First-principles data

| crystal | case | method | remark | Hf 4f7/2 BE shift from the substrate signal [eV] |
|---|---|---|---|---|
| HfO₂ (amorphous, 6.7 surface OH per nm²) | surface Hf atom (bonded to 5 O; 3.1 Å below the adsorbate-free surface's top heavy atom) beside reacted SiH2 (turned into H3OSi (with OH from the slab, on O)), coverage 0.84 × 10¹⁴ cm⁻² | PBEsol ΔSCF on r²SCAN+rVV10 geometries | its lab check passed, but had no case like this; one small patch, and a learned potential made the glass; other products may be lower; less sure, as electrons probably drifted into a level that the hole pulls down; less sure for a transition metal in a compound | -0.14 |